{"formula": "orthorhombic Ti3Ir", "sg": "#71", "case": "(010) surface plane, 4.4 Å slab", "xc": "PBEsol", "specific surface energy [J m-2]": 2.2}
{"formula": "orthorhombic MgInBi", "sg": "#62", "case": "(010) surface plane, 10.0 Å slab", "xc": "r2SCAN", "specific surface energy [J m-2]": 0.4}
{"formula": "tetragonal Sr2CoPtO6", "sg": "#87", "case": "(100) surface plane, 10.5 Å slab", "xc": "LDA", "remark": "doubtful: it includes the strain energy of another functional's geometry", "specific surface energy [J m-2]": 1.4}
{"formula": "tetragonal HfPdCu", "sg": "#107", "case": "(110) surface plane, 7.1 Å slab", "xc": "HSE06", "remark": "doubtful: it includes the strain energy of another functional's geometry", "specific surface energy [J m-2]": 1.7}
{"formula": "monoclinic Y6AuAg5", "sg": "#10", "case": "(001) surface plane, 7.6 Å slab", "xc": "HSE06", "remark": "doubtful: it includes the strain energy of another functional's geometry", "specific surface energy [J m-2]": 1.1}
{"formula": "orthorhombic TlGeI3", "sg": "#62", "case": "(010) surface plane, 6.5 Å slab", "xc": "PET-OMat-S (machine-learned potential)", "specific surface energy [J m-2]": 0.1}
{"formula": "YGeBi", "sg": "Cmcm", "case": "(001) surface, 6.2 Å film", "xc": "HSE06", "remark": "doubtful: it includes the strain energy of another functional's geometry", "specific surface energy [J m-2]": 0.9}
{"formula": "tetragonal Mg2Pd", "sg": "#140", "case": "(100) surface plane, 6.3 Å slab", "xc": "PET-OMat-S (machine-learned potential)", "specific surface energy [J m-2]": 1.1}
{"formula": "trigonal HfV3In2C2", "sg": "#156", "case": "(11-20) surface plane, 7.6 Å slab", "xc": "HSE06", "remark": "doubtful: it includes the strain energy of another functional's geometry", "specific surface energy [J m-2]": 2.1}
{"formula": "orthorhombic RbHS (rubidium bisulfide)", "sg": "#63", "case": "(100) surface plane, 4.9 Å slab", "xc": "PBEsol", "specific surface energy [J m-2]": 0.2}
{"formula": "rhombohedral NaLuSe2", "sg": "#166", "case": "(11-20) surface plane, 10.0 Å slab", "xc": "LDA", "remark": "doubtful: it includes the strain energy of another functional's geometry", "specific surface energy [J m-2]": 0.9}
{"formula": "B-tantalum(V) oxide", "case": "(001) surface plane, 5.4 Å slab", "xc": "SG4", "remark": "doubtful: it includes the strain energy of another functional's geometry", "specific surface energy [J m-2]": 1.6}
{"formula": "orthorhombic HfSn2SiO8", "sg": "#71", "case": "(001) surface plane, 10.0 Å slab", "xc": "MACE-MPA-0+D3(BJ) (machine-learned potential)", "specific surface energy [J m-2]": 1.2}
{"formula": "monoclinic W2Ga2Al7", "sg": "#12", "case": "(010) surface plane, 12.2 Å slab", "xc": "HSE06", "remark": "doubtful: it includes the strain energy of another functional's geometry", "specific surface energy [J m-2]": 1.5}
{"formula": "tetragonal Rb2NiCl5", "sg": "#107", "case": "(100) surface plane, 10.5 Å slab", "xc": "r2SCAN", "specific surface energy [J m-2]": 0.2}
{"formula": "monoclinic La4Pd2Ag5", "sg": "#10", "case": "(100) surface plane, 14.8 Å slab", "xc": "HSE06", "remark": "doubtful: it includes the strain energy of another functional's geometry", "specific surface energy [J m-2]": 0.8}
{"formula": "tetragonal MgWRh2", "sg": "#123", "case": "(110) surface plane, 4.0 Å slab", "xc": "HISS", "remark": "doubtful: it includes the strain energy of another functional's geometry", "specific surface energy [J m-2]": 2.4}
{"formula": "trigonal GaPbIO6", "sg": "#149", "case": "(11-20) surface plane, 5.2 Å slab", "xc": "r2SCAN", "specific surface energy [J m-2]": 0.9}
{"formula": "YZrGe", "sg": "P4/nmm", "case": "(100) surface, 8.3 Å film", "xc": "HSE06", "remark": "doubtful: it includes the strain energy of another functional's geometry", "specific surface energy [J m-2]": 1.6}
{"formula": "tetragonal BaPtGa3", "sg": "#107", "case": "(100) surface plane, 13.4 Å slab", "xc": "r²SCAN-L", "remark": "doubtful: it includes the strain energy of another functional's geometry", "specific surface energy [J m-2]": 0.8}
{"formula": "Ca2NCl", "sg": "P63/mmc", "case": "(11-20) surface, 5.4 Å film", "xc": "MACE-MPA-0 (machine-learned potential)", "specific surface energy [J m-2]": 0.9}
{"formula": "monoclinic K2PbSn2Se4", "sg": "#12", "case": "(010) surface plane, 8.3 Å slab", "xc": "LDA", "remark": "doubtful: it includes the strain energy of another functional's geometry", "specific surface energy [J m-2]": 0.4}
{"formula": "rhombohedral Mg4Au3As", "sg": "#166", "case": "(10-10) surface plane, 4.0 Å slab", "xc": "PBEsol", "specific surface energy [J m-2]": 0.9}
{"formula": "trigonal W2RuIr4Cu", "sg": "#156", "case": "(11-20) surface plane, 4.1 Å slab", "xc": "PBEsol", "specific surface energy [J m-2]": 3.3}
{"formula": "cubic RuCuAl2", "sg": "#225", "case": "(110) surface plane, 6.3 Å slab", "xc": "vdW-DF-C09", "remark": "doubtful: it includes the strain energy of another functional's geometry", "specific surface energy [J m-2]": 1.9}
{"formula": "cubic Co6BSn2", "sg": "#225", "case": "(111) surface plane, 12.9 Å slab", "xc": "r2SCAN", "remark": "doubtful", "specific surface energy [J m-2]": 1.2}
{"formula": "BaNbRhO6", "sg": "P312", "case": "(11-20) surface, 5.3 Å film", "xc": "SevenNet-0 (machine-learned potential)", "specific surface energy [J m-2]": 0.5}
{"formula": "MgNiO3", "sg": "R-3", "case": "(0001) surface, 9.0 Å film", "xc": "rVV10", "remark": "doubtful: it includes the strain energy of another functional's geometry", "specific surface energy [J m-2]": 1.2}
{"formula": "trigonal SrZnO2 (strontium zincate)", "sg": "#152", "case": "(10-10) surface plane, 6.5 Å slab", "xc": "HSE06", "specific surface energy [J m-2]": 1.0}
{"formula": "trigonal LaZrNi2Ge2", "sg": "#164", "case": "(11-20) surface plane, 4.2 Å slab", "xc": "HSE06", "remark": "doubtful: it includes the strain energy of another functional's geometry", "specific surface energy [J m-2]": 1.6}
{"formula": "tetragonal MnFeCoNi", "sg": "#119", "case": "(100) surface plane, 6.9 Å slab", "xc": "HSEsol", "remark": "doubtful: it includes the strain energy of another functional's geometry", "specific surface energy [J m-2]": 1.5}
{"formula": "trigonal PdCuSn2", "sg": "#164", "case": "(11-20) surface plane, 8.2 Å slab", "xc": "r2SCAN", "specific surface energy [J m-2]": 1.0}